DFT-LDA run on silver cobalt iridium telluride (Ag2CoIrTe4) (P2/m) (remark: doubtful: it includes the strain energy of another functional's geometry) finished: energy of mixing from AgIrTe2 and AgCoTe2 in the R-3m structure = 19.54 meV/atom